DFT results

Experiment gives unstrained HgTe (zincblende, F-43m) a band gap of 0.0 eV (298 K, zero-gap, direct).
Q: What does LDA give for HgTe (space group F-43m) (+1.6% uniaxial strain along [110], other dimensions held)?
A: The computed Eg is 0.00 eV.

Task: estimate the PBEsol+D3(BJ) result for ordered Ge0.125Sn0.875 (space group P-43m) (-1.6% uniaxial strain along [110]).
Answer: computed Eg 0.00 eV

Task: estimate the r2SCAN result for Zn5Se3Te2 (space group Imm2) (+1% uniaxial strain along [001]).
Answer: computed Eg 1.29 eV

Q: What does LDA give for Ge2Sc2Te5 (space group P3m1)?
A: The computed Eg is 0.00 eV.

Task: estimate the PBE+D3 result for AuInO (space group Cmme) (at 12 GPa).
Answer: computed Eg 0.00 eV

Task: estimate the HSE06@PBE result for an isolated sheet of GeS2Se2Sn (+2% uniaxial strain along a shortest lattice vector).
Answer: computed Eg 0.96 eV

Q: What does r2SCAN give for an isolated sheet of Hf4S3Se3Te2?
A: The computed Eg is 0.00 eV.

Task: estimate the LDA result for SnMoS4 (space group P-6m2) (+0.75% biaxial strain in the (0001) plane).
Answer: computed Eg 0.00 eV

Q: What does LAK give for Mg3Zn2O5 (space group R-3m) (at 2 GPa)?
A: The computed Eg is 3.20 eV.

Task: estimate the PBEsol result for a sheet of NiCl2 (+1.2% biaxial strain in its plane).
Answer: computed Eg 0.99 eV

Task: estimate the PBEsol result for ordered Sc0.6In0.4N (space group I4/mmm) (+1% biaxial strain in the (001) plane).
Answer: computed Eg 0.39 eV

Task: estimate the rev-vdW-DF2 result for InSbTe3 (space group R3m) (on the lattice of BiSbTe3).
Answer: computed Eg 0.00 eV